Computed values

GW (G0W0@r2SCAN) run on SiGe in Pmm2 finished: calculated energy band gap = 1.13 eV; vs experiment: Si0.5Ge0.5 (alloy, amorphous): optical gap 1.45 eV (film, hydrogenated a-Si,Ge:H, about 50 at.% Ge, glow discharge, Tauc plot)
rMS-RPBEl run on SrNiRuGe2 in I-4m2, +3% biaxial strain in the (001) plane finished: average volume per atom = 19.0 Å^3/atom
AM05 run on Be4Se3O in P-43m, on the lattice of Be4S3O finished: lowest zone-center optical phonon frequency (negative if imaginary) = 137.2 1/cm, average electronic part of the relative permittivity = 6.563, orientationally averaged refractive index in the long-wavelength limit = 2.562, n_e − n_o = 0.000
r2SCAN meta-GGA run on AlB2N3 in I-4m2, at 3 GPa (remark: without LO-TO splitting) finished: top zone-centre optical mode = 1137 1/cm
DFT-LDA run on TiGe in P4/mmm (remark: without LO-TO splitting) finished: top zone-centre optical mode = 291 1/cm
DD-r2SCANH run on Cs3LaSc2S6 in Cm finished: calculated E_g^dir = 4.040 eV
HSE06 hybrid DFT run on Al4N3P in Pmm2 finished: polycrystalline shear modulus in the Voigt-Reuss-Hill approximation = 95.66 GPa, Hill-averaged Young's modulus = 240.0 GPa, Voigt-Reuss-Hill Poisson ratio ν_VRH = 0.254, empirical Vickers hardness estimate = 14.44 GPa, longitudinal wave velocity of the polycrystalline aggregate = 9.770 km/s, shear sound speed (polycrystalline) = 5.607 km/s
PET-OMat-S (machine-learned potential) run on MgZn3Se4 in Pmm2 finished: bulk modulus B = 53 GPa
HSE12+SOC run on Sr3MgN in Pm-3m finished: lowest zone-center optical phonon frequency (negative if imaginary) = 94.18 1/cm
optB88-vdW run on RbAg2CuS2 in I4/mmm (remark: doubtful: the gap is so narrow that the bands may be inverted) finished: harmonic average of the effective mass of holes over crystal directions = 0.813 m₀
N12 run on BeSe (beryllium selenide) in P-3m1 (remark: doubtful: it includes the strain energy of another functional's geometry) finished: E − E_ZB = 45.05 meV per atom
r2SCAN meta-GGA run on ZnAg in P-3m1 finished: intrinsic resistivity at 300 K = 5.9 micro-ohm cm; vs experiment: ZnAg (phase not stated): resistivity 6.2 μΩ cm (298 K)
DFT (PBEsol) run on TaAuAl in P4/nmm finished: calculated energy band gap = 0.00 eV
TASK run on HfSiO4 (hafnium(IV) silicate) in I4_1/amd, -3% uniaxial strain along [110], other dimensions held finished: calculated energy band gap = 6.95 eV; vs experiment: unstrained HfSiO4 (amorphous): band gap 6.0 eV
DFT (PBEsol) run on CaSnPbTe3 in Imm2 finished: electron effective mass m* = 0.13 m₀
HSE06+BSE run on AlB4N5 in Imm2, at 12 GPa finished: refractive index at 589 nm including excitonic effects = 2.146
r2SCAN meta-GGA run on LiAgAl2Se4 in I-42m, +3.6% shear strain between [110] and [001] finished: average nearest-neighbor distance ⟨d_NN⟩ = 2.449 angstrom, minimum distance from Al to its nearest neighbors = 2.405 angstrom, longest Al–neighbour distance in the first coordination sphere = 2.419 angstrom
r2SCAN meta-GGA run on SrInS2Cl in C2/m finished: harmonic average of the effective mass of holes over crystal directions = 1.006 m₀
HSE06 hybrid DFT run on ZnInF6 in R-3, +1.8% shear strain between [0001] and [1-100] finished: calculated energy band gap = 0.00 eV
DFT (PBEsol) run on ScGaWO6 in P-31c finished: ε_s = 35.5
r2SCAN meta-GGA run on rock-salt magnesium selenide in Fm-3m, -0.75% uniaxial strain along [111] finished: strain energy = 0.434 meV per atom, uniaxial stress (+ tensile, − compressive) = -0.887 GPa
DFT-LDA run on Te2AsPSe in C2/m finished: bulk modulus B = 43 GPa
vdW-DF-cx run on La2PBr2 in C2/m finished: calculated energy band gap = 0.00 eV
mBEEF run on corundum V2O3 in R-3c, +1% biaxial strain in the (11-20) plane finished: mean density of states in a window of roughly ±0.2 eV centred on E_F = 0.547 states/eV per atom, DOS spin polarization near E_F = 99.99 %, maximum local spin moment = 1.959 μB; vs experiment: unstrained V2O3 (R-3c): ordered moment 1.2 μB (for V)